Calculated properties

r²SCAN run on tetragonal Cd₄ZnS₄Te in I4̄m2, (100) slab, t_film = 6.2 Å finished: ionization energy = 5.32 eV
HSE06 run on Ba2CoN2, (001) film, about 13 Å thick (on the ordered crystal's own axes) finished: ionization energy = 1.78 eV